First-principles data

formula, symmetry, case, functional, density of states within about 0.2 eV of the Fermi energy [states/eV per atom]
GaNi2Sb(100) slab, "Pmn2_1, no. 31", 5.5 Å film, GGA-PBEsol, 0.648